Calculations on bismuth diffusion via vacancies in niobium mononitride (#187) (substitutional on the Nb site, paired with V_Nb) with r2SCAN yield a Bader charge of Bi (at the transition state) of 1.05 e, a magnetic moment of Bi (at the transition state) of 0.01 μB, a relaxation volume (at the transition state) of 6.9 Å³, a shortest Bi-N distance (at the transition state) of 2.30 Å and a shortest Bi-Nb distance (at the transition state) of 2.85 Å.

Calculations on Bi interstitial in a-Ru₅₀Ta₅₀ (relaxed from the largest voids, site-averaged) with r2SCAN (remark: a learned potential made the glass) yield a Bader charge of Bi (at rest) of -0.26 e, a Bader volume of Bi (at rest) of 21.0 Å³, a magnetic moment of Bi (at rest) of 0 μB and a distance from Bi to its nearest atom (at rest) of 2.65 Å.

With r2SCAN, we obtain for Bi interstitial in a-Mo₂C (relaxed from the largest voids, site-averaged) (remark: a learned potential made the glass) a Bader charge of Bi (at the easiest hop's saddle) of -0.21 e, a Bader volume of Bi (at the easiest hop's saddle) of 21.3 Å³, a magnetic moment of Bi (at the easiest hop's saddle) of 0 μB and a distance from Bi to its nearest atom (at the easiest hop's saddle) of 2.63 Å.

With r2SCAN, we obtain for bismuth on the carbon site (BiC) in zirconium monocarbide (#225) a Bader charge of Bi of -0.89 e, a magnetic moment of Bi of 0 μB, a relaxation volume of 24.1 Å³, a shortest Bi-Zr distance of 2.63 Å and a shortest Bi-C distance of 3.37 Å.

Calculations on Bi_W substitutional defect in amorphous W₆₄B₂₀N₁₆ (mean value over the sites sampled) with r2SCAN (remark: a learned potential made the glass) yield a Bader charge of Bi of 0.28 e, a Bader volume of Bi of 18.1 Å³, a magnetic moment of Bi of 0 μB and a distance from Bi to its nearest atom of 2.40 Å.

Calculations on bismuth diffusion via vacancies in Ti₂CN (#141) (ordered alloy, substitutional on the Ti site, paired with a Ti vacancy) with r2SCAN yield a Bader charge of Bi (in the lowest state) of 1.59 e, a magnetic moment of Bi (in the lowest state) of 0 μB, a relaxation volume (in the lowest state) of 11.0 Å³, a shortest Bi-C distance (in the lowest state) of 2.18 Å and a shortest Bi-N distance (in the lowest state) of 2.28 Å.